Compound	Symmetry	Functional	Density ρ [g/cm^3]	Energy relative to the most stable decomposition products [meV/atom]	Cohesive energy Ec [eV atom⁻¹]	DOS at EF [per eV per atom]
intermetallic LiFeIr2	Fm-3m, no. 225	DFT (r2SCAN)	14.76	77	5.27	0.46
CsBaSr2Ge4	Pmmn	DFT (r2SCAN)	4.58	34	3.31	0.30